First-principles data

r2SCAN+rVV10 gives RbK₂InBr₄ (P2/m, No. 10) a C11 of 27.7 GPa, a C12 of 10.1 GPa, a C13 of 15.9 GPa, a C22 of 27.9 GPa, a C23 of 15.8 GPa and a C33 of 23.9 GPa.
DFT-r2SCAN gives MoCrFe (Imma, No. 74) an electric field gradient Vzz at Mo of 0.58 ×10²¹ V/m², an EFG asymmetry parameter η at the Mo site of 0.07, an abs(CQ) for Mo of 0.307 MHz, a Mo NQR frequency ν_NQR (highest line) of 0.092 MHz, an electric field gradient Vzz at Cr of -1.74 ×10²¹ V/m² and an EFG asymmetry parameter η at the Cr site of 0.15.
DFT-r2SCAN predicts that Sr3C3H2 (Cmcm) has a ΔE(VB1–VB2) of 0.00 eV.
DFT-r2SCAN gives KRhAs₂O₇ (P-1, No. 2) a minimum As–O interatomic distance of 1.67 Å, a minimum Rh–O interatomic distance of 2.02 Å and a minimum K–O interatomic distance of 2.70 Å.
DFT-HSE06 gives Li₃Tl₃PdO₈ (R-3m, No. 166) a calculated VBM–CBM gap of 2.3 eV.
DFT-r2SCAN predicts that SrPtSn (Pnma, No. 62) has an intensity reflection coefficient at 450 nm of 42 %, an intensity reflection coefficient at 550 nm of 39 %, an intensity reflection coefficient at 633 nm of 51 % and an intensity reflection coefficient at 650 nm of 51 %.
r2SCAN+U+rVV10 predicts that InCrCl₆ (C2, No. 5) has a C44 of 5.6 GPa, a C55 of 5.9 GPa, a C66 of 17.7 GPa, a C15 of 0.4 GPa, a C25 of -1.0 GPa and a C35 of -0.5 GPa.
r2SCAN+rVV10 gives YCoB (P4/nmm, No. 129) a mean interband ε″ (800–2500 nm) of 20.